First-principles data

- Ti2SO (Imm2), (010) surface, 6.1 Å film: DFT (r2SCAN) (remark: doubtful: it includes the strain energy of another functional's geometry) surface energy 1.66 J/m2
- TiVO4 (Pc, no. 7), (010) surface, slab thickness = 9.1 Å: MACE-MPA-0 (machine-learned potential) surface energy 0.63 J/m2